{"compound": "gas-phase dissociation In(OMe)3⁺ → In(OMe)2⁺ + OCH3", "method": "ωB97M-V//ωB97X-D3(BJ)", "remark": "not checked against measurements", "fragmentation energy at 0 K [eV]": 1.29}
{"compound": "gas-phase dissociation W(O)Me⁺ → WMe + O⁺", "method": "ωB97M-V//ωB97X-D3(BJ)", "remark": "not checked against measurements", "fragmentation energy at 0 K [eV]": 13.49}
{"compound": "Cl atom loss from gas-phase AlCl2(NSi2H6)⁻ to give AlCl(NSi2H6)⁻", "method": "ωB97M-V//ωB97X-D3(BJ)", "remark": "not checked against measurements", "fragmentation energy at 0 K [eV]": 3.88}
{"compound": "the gas-phase dissociation SnClBr3⁺ → SnBr3 + Cl⁺", "method": "ωB97M-V//ωB97X-D3(BJ)", "remark": "not checked against measurements", "fragmentation energy at 0 K [eV]": 6.09}
{"compound": "gas-phase dissociation Si(iPr)F3⁺ → Si(iPr)F2 + F⁺", "method": "ωB97M-V//ωB97X-D3(BJ)", "remark": "not checked against measurements", "fragmentation energy at 0 K [eV]": 14.22}
{"compound": "F atom loss from gas-phase FeF(CO)3⁻ to give Fe(CO)3⁻", "method": "ωB97M-V//ωB97X-D3(BJ)", "remark": "not checked against measurements; far from the other functionals; spin-contaminated; a ground state's spin is unsure", "fragmentation energy at 0 K [eV]": 5.38}
{"compound": "the gas-phase dissociation ZrCl3(NCO)⁺ → ZrCl2(NCO)⁺ + Cl", "method": "ωB97M-V//ωB97X-D3(BJ)", "remark": "not checked against measurements", "fragmentation energy at 0 K [eV]": 1.61}
{"compound": "gas-phase dissociation IrCp(SMe2)⁺ → IrCp⁺ + Me2S", "method": "ωB97M-V//ωB97X-D3(BJ)", "remark": "not checked against measurements", "fragmentation energy at 0 K [eV]": 2.63}
{"compound": "gas-phase dissociation CHF=CF⁺ → CHF + CF⁺", "system": "parent molecule: 1,2-difluorovinyl radical", "method": "ωB97M-V//ωB97X-D3(BJ)", "remark": "not checked against measurements; a ground state's spin is unsure", "fragmentation energy at 0 K [eV]": 3.82}
{"compound": "F atom loss from gas-phase SiFI2⁻ to give SiI2⁻", "method": "ωB97M-V//ωB97X-D3(BJ)", "remark": "not checked against measurements", "fragmentation energy at 0 K [eV]": 6.12}
{"compound": "fragmentation of gaseous NbOBr2⁺ to NbOBr⁺ and a neutral Br atom", "method": "ωB97M-V//ωB97X-D3(BJ)", "remark": "not checked against measurements", "fragmentation energy at 0 K [eV]": 3.30}
{"compound": "gas-phase dissociation Al(NEtMe)2⁻ → Al(NEtMe) + NEtMe⁻", "method": "ωB97M-V//ωB97X-D3(BJ)", "remark": "not checked against measurements", "fragmentation energy at 0 K [eV]": 2.53}
{"compound": "gas-phase dissociation BuPO3H2⁻ → CH3CH2CH2CH2PO2OH + H⁻", "system": "parent molecule: butylphosphonic acid", "method": "ωB97M-V//ωB97X-D3(BJ)", "remark": "not checked against measurements; more diffuse functions might bind the anion more; the ion is at best metastable", "fragmentation energy at 0 K [eV]": 3.69}
{"compound": "gas-phase fragmentation of the CCl2I2⁻ anion to Cl⁻ and neutral CClI2", "method": "ωB97M-V//ωB97X-D3(BJ)", "remark": "not checked against measurements", "fragmentation energy at 0 K [eV]": 1.09}
{"compound": "the gas-phase dissociation Si(NMe2)(OEt)⁺ → Si(NMe2)⁺ + OEt", "method": "ωB97M-V//ωB97X-D3(BJ)", "remark": "not checked against measurements; a structure keeps a stray imaginary mode", "fragmentation energy at 0 K [eV]": 2.80}
{"compound": "gas-phase release of a singly charged chlorine cation from BCl2(OH2)⁺ to form BCl(OH2)", "method": "ωB97M-V//ωB97X-D3(BJ)", "remark": "not checked against measurements; a ligand is only loosely held, with no true bond", "fragmentation energy at 0 K [eV]": 11.05}
{"compound": "gas-phase dissociation GaMe(OMe)⁺ → GaMe + OCH3⁺ (rearranged)", "method": "ωB97M-V//ωB97X-D3(BJ)", "remark": "not checked against measurements", "fragmentation energy at 0 K [eV]": 2.81}
{"compound": "the gas-phase dissociation BEtCl2⁻ → BCl2 + C2H5⁻", "method": "ωB97M-V//ωB97X-D3(BJ)", "remark": "not checked against measurements; the ion is at best metastable", "fragmentation energy at 0 K [eV]": 4.68}
{"compound": "gas-phase decomposition of the SiCl2(NH2)2⁻ anion to NH2⁻ and neutral SiCl2(NH2)", "method": "ωB97M-V//ωB97X-D3(BJ)", "remark": "not checked against measurements; the ion is at best metastable", "fragmentation energy at 0 K [eV]": 3.94}
{"compound": "gas-phase dissociation Ir(acac)(C2H4)⁺ → Ir(acac) + C2H4⁺", "system": "acac: acetylacetonato", "method": "ωB97M-V//ωB97X-D3(BJ)", "remark": "not checked against measurements", "fragmentation energy at 0 K [eV]": 5.91}
{"compound": "fragmentation of gaseous MnBr2⁺ to MnBr⁺ and a neutral Br atom", "method": "ωB97M-V//ωB97X-D3(BJ)", "remark": "not checked against measurements; spin-contaminated", "fragmentation energy at 0 K [eV]": 1.32}
{"compound": "gas-phase decomposition of the TeH(CF3)⁻ anion to CF3⁻ and neutral TeH", "method": "ωB97M-V//ωB97X-D3(BJ)", "remark": "not checked against measurements", "fragmentation energy at 0 K [eV]": 1.00}
{"compound": "the gas-phase dissociation SiMe⁺ → Si + CH3⁺", "method": "ωB97M-V//ωB97X-D3(BJ)", "remark": "not checked against measurements", "fragmentation energy at 0 K [eV]": 5.98}
{"compound": "separation of Ag(PH3)⁺ into Ag⁺ and PH3 fragments in vacuum", "method": "ωB97M-V//ωB97X-D3(BJ)", "remark": "not checked against measurements", "fragmentation energy at 0 K [eV]": 1.77}